Simulation summary

[LDA (VWN)] In2AlN3 (I-4m2, No. 119): theoretical smallest direct gap = 0.499 eV
[SCAN] Ta3VO10 (Pm): theoretical smallest direct gap = 1.789 eV